According to RPBE, a single Rh adatom on TiN(111), with a full layer of O in the places of the next N, and H on one O in three (adsorbed without reacting with the surface) (remark: the same calculation in r2SCAN+rVV10 missed its lab check; rests on an intact structure that is metastable against reacting with the surface; an idealized termination) has an adsorption energy relative to the isolated gas-phase atom (positive = exothermic) of 1.11 eV.

According to ωB97M-V/C-PCM//B3LYP-D4, the aqueous cleavage of the Si-O bond of SiF3-OB(OH)3⁻ (a cluster model of borosilicate glass) by water (helped by H3PO4) (extra explicit waters: 3, etchant: 1 M, mechanism: associative) (remark: this method missed its lab check; the change with temperature is unreliable) has a base-10 logarithm of the per-bond Eyring rate in s⁻¹ at 80 °C and an etchant concentration of 1 mol L⁻¹ of 7.5 and a base-10 logarithm of the per-bond Eyring rate in s⁻¹ at 160 °C and an etchant concentration of 1 mol L⁻¹ of 6.2.